Calculated properties

1. A-La₂O₃, germanium substituting for lanthanum, charge -2, spin 1/2, about C1 symmetry, nucleus: O with 5 La at 2.39 to 2.81 Å, 3.43 Å from the atom with the most spin: HSE06 (remark: this charge is never the stable one) l = 1 component of the spin population in the atom's PAW sphere 0.012 electrons
2. OH-saturated 4H-SiC(0001), each outermost Si carrying one OH, ordered monolayer of the silanetriol C10H7F17O3Si (O-H* + R-Si(OH)3 → O-Si(OH)2R* + H2O, R = 1H,1H,2H,2H-perfluorodecyl), packing density 3.05 molecules/nm², 1 per supercell: rev-vdW-DF2 (remark: this kind of calculation missed its lab check; on the hexagonally stacked one of this polytype's two terraces; such changes were mostly too negative; the silanes aren't cross-linked; the uncoated slab has two close forms, which differ in work function; the reference surface relaxed to a lower form) surface-dipole contribution to the work function change on coating (vacuum-level step, no band bending) 1.08 eV
3. O vacancy near the interface of Al₂O₃/SiO₂ on Si(001), 0.0 Å into the amorphous SiO2 from interface 4, the lower (001) face of Si against SiO2, at a site bonded to 2 Si, Fermi level at the VBM of Si, against O2 molecules: r²SCAN (remark: one site in one model; not checked against measurements) formation energy, charge state 0 4.68 eV
4. ZnTe:I (F-43m, N_I = 5.6×10²⁰ cm⁻³, 3.12% of Te sites), neutral dopants in a periodic supercell, lattice constants fixed at the undoped r2SCAN+rVV10 values, without SOC: HSE06 on r2SCAN geometries (remark: not checked against measurements) number of delocalised electrons contributed per dopant 1, calculated host bandgap before doping 2.286 eV
5. reaction MoCp2Cl2* + O* → MoCpCl2* + cyclo[CH(O)CHCHCHCH]* on Mo(110) precovered with 9.1 O per nm², 1.75 nm² of surface per periodic cell: harmonic transition-state theory on RPBE//rev-vdW-DF2 (remark: the barrier may be far too high, as the path may not begin at the reactant's lowest pose; only an estimate, as no saddle converged; may be too fast, as any rise to the separated fragments isn't counted) log10(kf/s⁻¹) at 200 °C, per site at unit coverages -6.1, log10(kf/s⁻¹) at 300 °C, per site at unit coverages -2.8, log10(kf/s⁻¹) at 400 °C, per site at unit coverages -0.5
6. zinc-blende GaP [F-43m], interstitial Ge, in the lowest form on its migration path: DD-r2SCAN (remark: a rival form or path lies close; not checked against measurements) minimum principal component of the elastic dipole tensor for q = 0 (positive = expansive) 6.7 eV, intermediate eigenvalue of the elastic dipole tensor in charge state 0 (positive for lattice expansion) 13.4 eV, largest principal value of the elastic dipole tensor in charge state 0 (positive for lattice expansion) 24.6 eV
7. atomic H adsorbed on Ni-terminated δ-Ni2Si(100) (axes b < a < c) precovered with 15.3 Si per nm², 1.05 nm² cell: rev-vdW-DF2 (remark: this method missed its lab check on clean surfaces) formation energy relative to H₂(g) -0.37 eV, adsorption energy relative to that on the clean surface (positive = destabilized) -0.10 eV
8. the reaction H2* → 2 H* on Ru(10-15) precovered with 1.8 dmpd per nm², 1.69 nm² cell, dmpd: 2,4-dimethylpentadienyl: optB88-vdW//rev-vdW-DF2 (remark: the same calculation in rev-vdW-DF2 missed its lab check on clean surfaces' barriers; an adsorbed state may be short-lived; it may split as it lands) barrier height from the adsorbed reactant to the transition state 0.01 eV
9. anatase TiO₂ supercell of 16 formula units with 1 Ti replaced by Y and 1 Li added interstitially, relaxed to zero stress, lowest-energy configuration sampled, SG P1, axes as in ideal anatase, a ≤ b: LDA (remark: the same calculation in r2SCAN+rVV10 missed its lab check; the cell is polar, so this may be a frozen ferroelectric's response) a-axis soft-mode frequency 238 cm⁻¹, soft phonon frequency for polarization along b 58 cm⁻¹, soft phonon frequency for polarization along c 306 cm⁻¹, a-axis soft-mode contribution normalized to the a-axis ionic dielectric constant 0.51, relative contribution of the soft mode to the lattice dielectric constant along b 0.10, ratio of the soft-mode dielectric strength to the ionic permittivity along c 0.18
10. non-crystalline In–Ga–Zn oxide with [In]:[Ga]:[Zn] = 2:3:1, O atom (bonded to 2 In and 2 Zn; 3.16 Å from the defect) at an O vacancy (charge +2; the missing O was bonded to 2 Ga and 1 Zn; nearest metals Ga at 1.7 Å, Ga at 2.3 Å, Zn at 2.5 Å, Ga at 3.4 Å and Zn at 3.7 Å): r²SCAN (remark: not checked against measurements; a learned potential made the glass; includes a lasting rearrangement of the glass; without the cell's charged background, about 0.2 eV higher per unit of positive charge; with the core hole its sign may differ) O 1s BE shift (initial state only) vs. mean O BE of the defect-free film -0.16 eV, defect-induced initial-state shift in the O 1s binding energy of the same atom 0.12 eV
11. RhCl₃ adsorbed on Rh(111) already carrying 9.9 Si adatoms per square nanometre, 1.01 nm² of surface per periodic cell: r2SCAN+rVV10//rev-vdW-DF2 (remark: the same calculation in rev-vdW-DF2 missed its lab check on clean surfaces; a bond is so stretched that an adsorbate may be little more than its pieces; it may split as it lands; the slab's lower magnetic state isn't used) adsorbate binding energy (negative = attractive) -7.21 eV
12. Ga1 In1 O4 Zn1 [P2/m], tin substituting for indium next to tungsten substituting for indium, with cation order, pair on In (6×O, ⟨d⟩ = 2.19 Å) and In (6×O, ⟨d⟩ = 2.19 Å), m = 1 μB (q = +3), 2 μB (q = +2), metastable structure for q = +2: HISS (remark: the pair isn't bound at some charges; such values missed their lab check) vertical emission energy for radiative capture of an electron by the defect in charge state +3 0.06 eV, E_abs for electron photoemission to the conduction band from q = +2 (vertical) 2.36 eV, vertical luminescence energy for valence-band hole capture, initial defect charge +2 1.69 eV, vertical photoionisation energy for hole release from charge state +3 3.99 eV
13. non-crystalline In-Ga oxide of metal composition In:Ga = 3:1, O atom (bonded to 2 In and 1 Ga; 2.96 Å from the defect) at interstitial H (charge -1; as H on metal; nearest metals Ga at 1.7 Å, In at 2.3 Å, Ga at 2.9 Å, Ga at 3.2 Å and In at 3.3 Å): HSE06 on r2SCAN geometries (remark: such values missed their lab check; a learned potential made the glass; usually not the lowest form at this charge) nuclear quadrupole coupling constant C_Q of ¹⁷O 5.16 MHz
14. intermediate in the aqueous cleavage of the Si-Si bond of SiF3-Si(SiH3)2GeH3 (a cluster model of SiGe) by water, 3 further explicit waters, in pure water, associative path; at this point: adduct: ωB97M-V/SMD//B3LYP-D4 Wiberg index of the scissile Si–Si bond to the leaving group 0.85, intrinsic atomic orbital (IAO) charge on the Si center 1.69 e, partial charge on the leaving silicon from intrinsic atomic orbital analysis -0.24 e, Wiberg bond order of the new Si–O bond 0.66
15. non-crystalline Ga-Zn oxide of metal composition Ga:Zn = 2:1, Ga atom (bonded to 4 O; 3.66 Å from the defect) at an O vacancy (charge 0; the missing O was bonded to 2 Ga and 1 Zn; nearest metals Ga at 1.2 Å, Ga at 1.5 Å, Zn at 2.7 Å, Ga at 3.5 Å and Zn at 3.6 Å): HSE06 on r2SCAN geometries (remark: such values missed their lab check; a learned potential made the glass; includes a lasting rearrangement of the glass) nuclear quadrupole coupling constant C_Q of ⁷¹Ga -13.1 MHz
16. Al1 N1, osmium substituting for aluminum, spin state with total moment 3 μB for defect charge -2 and 2 μB for defect charge -3: DD-r2SCAN + one-dimensional multiphonon theory with HSE06 coupling (remark: depends on where the coupling is taken; such values missed their lab check badly, and real capture can be far faster) direct MPE electron capture cross section at 300 K (initial charge -2) 2.8e-19 cm²